Calculated properties

H2O adsorbed on hydroxylated monoclinic HfO2(001), with 7.6 bridging OH per nm² (coverage 0.95 per nm², intact) was studied in r2SCAN+rVV10, where its shortest interfacial O-Hf bond, adsorbate O to substrate Hf equals 2.34 Å, its d$_{min}$(H···O) of O-H···O hydrogen bonds, adsorbate H to acceptor equals 2.16 Å and its largest Δd(O-H) on adsorption equals 0.016 Å.

Within ωB97X-D3(BJ), gaseous V(OH)2 (name: dihydroxovanadium) is found to have a centre-to-ligand V–O distance of 1.788 Å and a bond angle ∠(O–V–O) of 179 degrees.

Within detailed balance with unit sticking on rev-vdW-DF2, adsorbed Si$_{2}$Cl$_{6}$ on the silicon-terminated (210) surface of HfSi (indexed with b < c < a) (remark: this method missed its lab check on binding energies; a pose with a barely broken bond is lower; some starts fell apart, so it may be short-lived) is found to have a base-10 logarithm of the desorption rate constant in s⁻¹ at 200 °C of 1.2, a base-10 logarithm of the desorption rate constant in s⁻¹ at 300 °C of 3.9 and a base-10 logarithm of the desorption rate constant in s⁻¹ at 400 °C of 5.8.

Within rev-vdW-DF2//r2SCAN+rVV10, the reaction Ru(dmbd)(CO)3 → Ru(dmbd)(CO)2* + CO* (dissociative adsorption; dmbd = 2,3-dimethylbutadiene) on uncovered Pt(111) surface (1.07 nm² slab cell) (remark: not checked against measurements; its electronic state is in doubt) is found to have a reactant adsorption energy (negative if bound) of -2.40 eV, an E$_{rxn}$ (product vs. separated reactants) of -2.99 eV and a reaction energy relative to the separated reactants, product at the best site found of -3.63 eV.

the reaction CF2C(O)CHC(CF3)O* → CF3C(O)CHC(CF)O* + F* on Ru(0001) was studied in rev-vdW-DF2 (remark: not checked against measurements), where its ΔE$_{rxn}$ (species adsorbed separately) equals -0.53 eV.

The reaction O-H* + RuCpEt(CO)2 → O-RuEt(CO)2* + CpH (RuCpEt(CO)2 = dicarbonyl(cyclopentadienyl)(ethyl)ruthenium) at a full inhibitor layer of acetic acid (bound by AcOH + OH* → C2H3O2* + H2O; 0.7 per nm²) on SiOCH, modeled as methylated amorphous SiO$_{2}$ with 2.8 Si-CH$_{3}$ and 1.4 OH per nm² (supercell area 1.45 nm², p$_{gas}$ = 10 Pa) was studied in transition-state theory on rev-vdW-DF2//r2SCAN+rVV10 (remark: not checked against measurements; one patch of a glass that a learned potential made; the slab may have a lower form; with estimated vibrations), where its log10 of net reaction events per site per second at 150 °C, disregarding competing reactions equals -18.7, its log10 of net reaction events per site per second at 250 °C, disregarding competing reactions equals -14.5 and its log10 of net reaction events per site per second at 350 °C, disregarding competing reactions equals -11.8.

An O atom (bonded to 2 In and 1 Ga; 3.62 Å from the defect) at interstitial H (charge +1; as a hydroxyl; nearest metals Zn at 2.4 Å, In at 2.6 Å, In at 2.7 Å, Ga at 2.9 Å and In at 3.4 Å) in low-density amorphous InGaZnO$_{4}$ (5.53 g/cm³) was studied in LAK on r2SCAN geometries (remark: such values missed their lab check; a learned potential made the glass; includes a lasting rearrangement of the glass), where its C_Q (e²qQ/h) of ¹⁷O equals 4.68 MHz.

gaseous AlHBr (name: bromohydridoaluminium) was studied in ωB97X-D3(BJ), where its harm. freq. (mode 1/3, ascending) equals 412 cm^-1, its harm. freq. (mode 2/3, ascending) equals 559 cm^-1 and its harm. freq. (mode 3/3, ascending) equals 1849 cm^-1.

the reaction CNH2* → CNH* + H* on Si-terminated PtSi(011) (axes b < a < c) was studied in harmonic transition-state theory on optB88-vdW//rev-vdW-DF2 (remark: the same calculation in rev-vdW-DF2 missed its lab check on barriers), where its log10 of the reverse rate coefficient in s⁻¹ per surface site at 300 °C, for unit coverages of the reacting species equals 3.7.

Within PBE0-D3(BJ)//ωB97X-D3(BJ), the dissociative (e,2e) ionization of gas-phase WCl$_{4}$(NH$_{2}$) to NH$_{2}$⁺ and neutral WCl$_{4}$ (remark: not checked against measurements) is found to have a 0 K thermochemical limit for the reaction of 14.18 eV.

Within RPBE//rev-vdW-DF2, CH$_{3}$CH$_{2}$CH$_{3}$* dissociation into CH$_{3}$CH$_{2}$CH$_{2}$* and H* on the Si-terminated C49-TiSi$_{2}$(021) surface (a < c < b) (remark: not checked against measurements) is found to have a ΔE$_{rxn}$ (species adsorbed separately) of -0.12 eV.

Within DD-r2SCAN, the C-H pair (C$_{\mathrm{i}}$–H$_{\mathrm{i}}$) in elemental silicon (μ$_{tot}$(q = 0) = 1 μB, μ$_{tot}$(q = -1) = 0 μB) (remark: such values missed their lab check) is found to have an E$_{rel}$ (q = 0, from the q = -1 geometry) of 0.23 eV, a S (q = 0, from the q = -1 geometry) of 12, an effective phonon energy at charge 0, 0/-1 configuration coordinate of 19 meV, an E$_{rel}$ (q = -1, from the q = 0 geometry) of 0.15 eV, a S (q = -1, from the q = 0 geometry) of 8.7 and an effective phonon energy at charge -1, 0/-1 configuration coordinate of 18 meV.

Within vdW-DF2, TaCl$_{5}$ on TiN(111) terminated by a complete O layer in the following N positions, with H on one third of the O (undissociated, 1.08 molecules/nm²) (remark: not checked against measurements; an idealized termination; a bond of the surface opens) is found to have an adsorption energy (negative if bound) of -1.61 eV.

polar Pca2₁ ZrO$_{2}$ with anion-site N at 3.12% and charge-compensating O vacancies at 1.56% of the O sites ((001) film, biaxial misfit strain +2%, Zr$_{32}$O$_{61}$N$_{2}$ computational cell, one domain, axis 1 longest, P defined relative to fluorite and pointing along axis 3) was studied in DFT-PBEsol (remark: not checked against measurements), where its stiffness tensor element c$_{44}$ equals 74 GPa, its stiffness tensor element c$_{55}$ equals 65 GPa and its stiffness tensor element c$_{66}$ equals 91 GPa.

Within PBEsol on rescaled r2SCAN geometries, H at an interstitial site (H$_{\mathrm{i}}$) in Ni$_{2}$Al$_{3}$ [P$\bar{3}$m1, No. 164] (ground-state configuration, H adjacent to 1 Ni and 1 Al, H$_{2}$ gas as the H reservoir) (remark: not checked against measurements) is found to have a solution energy E$_{sol}$ excluding zero-point energy of 0.21 eV and an E$_{sol}$ incl. r2SCAN ZPE of 0.28 eV.

Within PBE0-D3(BJ)//ωB97X-D3(BJ), the gas-phase dissociative electron attachment e⁻ + Mo(NtBu)H → Mo(NtBu) + H⁻ (remark: not checked against measurements; a ground state's spin is unsure) is found to have a 0 K thermochemical limit for the reaction of 2.59 eV.

SiBr$_{3}$ on tetragonal MoSi$_{2}$(112) with Si termination was studied in rev-vdW-DF2 (remark: this method missed its lab check), where its formation energy referenced to gas-phase HBr, SiH$_{4}$ and H$_{2}$ equals -3.58 eV.

Within HSE06 on r2SCAN geometries, an O atom (neighbours Ga at 1.87 Å (which has 4 O), Ga at 1.89 Å (4 O), Ga at 2.14 Å (5 O); 2.82 Å from the defect) at an O vacancy (charge +1; the missing O was bonded to 3 Ga; nearest metals Ga at 1.7 Å, Ga at 2.0 Å, Ga at 2.3 Å, Ga at 3.1 Å and Ga at 3.6 Å) in Ga$_{2}$O$_{3}$ in the amorphous phase (remark: a learned potential made the glass; this form is never the stable one in HSE06) is found to have a s-channel spin population in the atom's projector augmented-wave sphere of 0.008 electrons and a p-orbital spin population in the atom's PAW sphere of 0.051 electrons.

Within DFT (LDA), Gd-doped wurtzite Al$_{0.67}$Sc$_{0.33}$N with Gd on 12.5% of cation sites (zero external stress, random alloy modelled by one Al$_{26}$Sc$_{16}$Gd$_{6}$N$_{48}$ SQS, no domain walls) (remark: not checked against measurements) is found to have a piezoelectric stress coefficient e$_{33}$ of 2.94 C m⁻², a piezoelectric stress coefficient e$_{31}$ of -0.83 C m⁻², a piezoelectric stress coefficient e$_{15}$ of -0.28 C m⁻² and a piezoelectric stress constant e$_{31}$,f of a clamped thin film of -3.07 C m⁻².

Within optB88-vdW//r2SCAN+rVV10, the reaction [C2H3O2]H* + Hf(NMe2)4 → [C2H3O2]Hf(NMe2)3* + HNMe2 (Hf(NMe2)4 = tetrakis(dimethylamido)hafnium) at a full inhibitor layer of acetic acid (bound by AcOH + OH* → C2H3O2* + H2O; 3.9 per nm²) on amorphous Ta$_{2}$O$_{5}$ surface with an OH density of 4.7 nm⁻² (lateral cell area: 1.27 nm²) (remark: not checked against measurements; one patch of a glass that a learned potential made; the slab has a lower form) is found to have a ΔE$_{r}$ for forming the adsorbed products from the non-interacting reactants of -2.94 eV and a reaction energy from the separated reactants to the separated products of -2.12 eV.

Sc-doped wurtzite GaN (25% of cations replaced), dopants in full columns along [0001] (fully relaxed Ga$_{36}$Sc$_{12}$N$_{48}$ supercell) was studied in DFT (r2SCAN), where its cell length a equals 3.274 Å and its c-axis lattice parameter equals 5.205 Å.

the gas-phase dissociative ionization e⁻ + TiCl2(NMe2) → TiCl(NMe2) + Cl⁺ + 2 e⁻ was studied in B2GP-PLYP-D3(BJ)//ωB97X-D3(BJ) (remark: not checked against measurements), where its 0 K thermochemical limit for the reaction equals 17.85 eV.

Sc-doped wurtzite GaN with Sc on 16.7% of cation sites, filling adjacent (0001) planes one after another (Ga$_{40}$Sc$_{8}$N$_{48}$ supercell, zero stress, monodomain) was studied in hybrid DFT (HSE06) (remark: the same calculation in r2SCAN+rVV10 missed its lab check), where its piezoelectric strain constant d$_{33}$ equals 3.6 pm/V, its piezoelectric strain constant d$_{31}$ equals -1.7 pm/V, its piezoelectric strain constant d$_{15}$ equals -4.2 pm/V and its clamped-film piezoelectric coefficient d33,f along c equals 2.49 pm/V.

an O vacancy near an interface of the HfO$_{2}$/SiO$_{2}$/Si(001) stack (0.7 Å into the amorphous SiO2 from interface 1, the upper (001) face of Si against SiO2, total charge 0, reaction: Si-Si + HF → Si-F + H-Si) was studied in DFT (r2SCAN) (remark: one path at one site in one model; an end point may not be fully relaxed; not checked against measurements), where its transition-state energy relative to the isolated neutral site and gas-phase HF equals 0.82 eV and its energy of the reaction-path end point relative to the neutral site and HF at infinite separation equals -1.98 eV.

A Cl atom (bonded to Mo) of intact adsorbed MoCl5 on bare NiAl(110) surface (1.08 nm⁻² coverage) was studied in r2SCAN ΔSCF on r2SCAN+rVV10 geometries (remark: its lab check passed, but had no case like this; may be in another magnetic state; a charge-transfer final state, so the main line may lie higher), where its Cl 2p3/2 core-level binding energy (CLBE, Fermi-level reference, aligned to one measured peak) equals 196.17 eV.

Within DFT (r2SCAN), interstitial H in 4H-SiC [P63mc] (4H polytype, charge +1, Cs symmetry, atom: the defect's H, with 1 C as neighbours) is found to have a highest single-atom vibrational wavenumber with all other atoms frozen of 2663 cm^-1, a single-atom vibrational frequency along the axis of intermediate stiffness with all other atoms frozen of 846 cm^-1 and a lowest vibrational wavenumber from the single-atom partial Hessian (all other atoms frozen) of 665 cm^-1.

Cr3Si-type Mo$_{3}$Sn was studied in TASK (remark: not checked against measurements), where its ballistic conductance per unit area across the (001) plane equals 0.776 ×10¹⁵ S/m², its ballistic conductance per unit area across the (110) plane equals 0.757 ×10¹⁵ S/m², its ballistic conductance per unit area across the (111) plane equals 0.757 ×10¹⁵ S/m² and its mean ballistic G/A, averaged over all planes equals 0.764 ×10¹⁵ S/m².

Within DD-RSH-CAM, Sb on the Hf site (SbHf) in hafnium zirconate [Cmmm, No. 65] is found to have a nearest-neighbour Sb–O distance, charge state +1 of 1.98 Å, a displacement of Sb from the lattice site in charge state +1 of 0.00 Å, a nearest-neighbour Sb–O distance, charge state -1 of 2.19 Å and a displacement of Sb from the lattice site in charge state -1 of 0.02 Å.

A neutral Si atom on Ge's site in H-covered Ge(110) (1.36 nm² cell) was studied in r2SCAN+rVV10, where its average bond length between Si in the outermost atomic layer and its host neighbors equals 2.39 Å, its bond length averaged over all bonds from a second-atomic-layer Si atom to the host lattice equals 2.40 Å, its average bond length between Si in the third atomic layer and its host neighbors equals 2.41 Å, its mean length of the Si atom's bonds to the host (in the fourth atomic layer) equals 2.41 Å and its mean bond length ⟨d(Si–host)⟩ for Si at a site in the 6th atomic layer equals 2.41 Å.

substitutional V at the Mo site in freestanding monolayer 2H-MoS$_{2}$ under 4% biaxial tensile strain was studied in hybrid DFT (HSE06) (remark: such values missed their lab check), where its (0/-) defect level above the top of the valence band equals 0.63 eV, its (0/-) defect level below the bottom of the conduction band equals 0.65 eV and its vacuum-aligned ε(0/-1) equals -5.52 eV.

Within r2SCAN+rVV10, a free-standing ZrO$_{2}$ slab (parent phase: polar orthorhombic Pca21, orientation: (100), cation layers: 6) (top and bottom surfaces each with 4 adsorbed H$_{2}$O per 26 Å² cell, polar direction c) (remark: not checked against measurements; some molecules are loosely bound and turn easily; sensitive to the arrangement of H) is found to have a mean QTAIM charge of the cations in cation plane 1 from the surface with the higher vacuum level of 2.68 e, a mean QTAIM charge of the cations in cation plane 2 from the surface with the higher vacuum level of 2.68 e, a mean QTAIM charge of the cations in cation plane 3 from the surface with the higher vacuum level of 2.68 e, a mean QTAIM charge of the cations in cation plane 4 from the surface with the higher vacuum level of 2.68 e, a mean QTAIM charge of the cations in cation plane 5 from the surface with the higher vacuum level of 2.68 e and a mean QTAIM charge of the cations in cation plane 6 from the surface with the higher vacuum level of 2.70 e.

IrO2 [P42/mnm] was studied in optB86b-vdW on r2SCAN geometries, where its heat of formation equals -0.95 eV atom⁻¹. Experimentally, it has a formation enthalpy of -57.4 kcal/mol (298 K).